{"compound": "Si-terminated NiSi₂(111) slab with Ni substituted at one Si site 1.4 Å below the surface", "method": "rev-vdW-DF2", "signed vertical distance of Ni above the clean slab's top atoms [Å]": -1.57, "Ni displacement from the ideal lattice site [Å]": 0.13, "distance between Ni and its nearest Ni neighbour [Å]": 2.45, "distance between Ni and the closest Si atom [Å]": 2.47, "net Bader charge of Ni [e]": -0.17, "maximum host-atom displacement [Å]": 0.21}